Computed values

BaSrCuGe (R3m), (11-20) surface, 10.8 Å film; PET-OMAD-S (machine-learned potential); surface energy 0.6 J/m²
tetragonal GaPdRhBa2 (P4/nmm), (1 0 0) surface, t_film = 8.9 Å; PET-MAD-S 1.6 (machine-learned potential); surface energy 0.7 J/m²
monoclinic AuKS3 (C2/c), (0 0 1) surface, t_film = 3.4 Å; PET-OMat-S (machine-learned potential); surface energy 0.1 J/m²
ScSbTe (I4/mmm), (100) surface, 8.3 Å film; DFT (r2SCAN); surface energy 0.5 J/m²
cubic AlW (Fd-3m), (1 1 0) surface, t_film = 8.8 Å; mBEEF; surface energy 2.3 J/m²
monoclinic SnAuPd4 (C2/m), (1 0 0) surface, t_film = 16.7 Å; PET-OMAD-S (machine-learned potential); surface energy 1.6 J/m²
cubic CoRuSc2 (Fm-3m), (1 1 0) surface, t_film = 8.8 Å; DFT (r2SCAN); surface energy 2.1 J/m²
monoclinic AlMnB (C2/m), (0 1 0) surface, t_film = 7.3 Å; PET-OMat-S (machine-learned potential); surface energy 2.1 J/m²
Ti3W (Cmcm), (001) surface, 4.4 Å film; WC (remark: doubtful: it includes the strain energy of another functional's geometry); surface energy 2.2 J/m²
orthorhombic CoHfSi (Pnma), (0 1 0) surface, t_film = 5.7 Å; vdW-DF2; surface energy 2.0 J/m²
monoclinic Ga3InP2As2 (Cm), (0 1 0) surface, t_film = 10.0 Å; PET-OMAD-S (machine-learned potential); surface energy 0.7 J/m²
AgSn2Sb (R-3m), (11-20) surface, 8.4 Å film; SCAN+rVV10 (remark: doubtful: it includes the strain energy of another functional's geometry); surface energy 0.6 J/m²
tetragonal TiZnBaSe4 (P4/nbm), (1 0 0) surface, t_film = 12.2 Å; HSEsol+SOC (remark: doubtful: it includes the strain energy of another functional's geometry); surface energy 0.2 J/m²
tetragonal Cr2Hf3N5 (I4/mmm), (1 1 0) surface, t_film = 8.8 Å; DFT (r2SCAN); surface energy 1.3 J/m²
monoclinic ScYN2 (C2/m), (0 1 0) surface, t_film = 5.0 Å; DFT-PBEsol; surface energy 2.7 J/m²
orthorhombic Al2In3As4Sb (Imm2), (0 1 0) surface, t_film = 6.4 Å; hybrid DFT (HSE06); surface energy 0.6 J/m²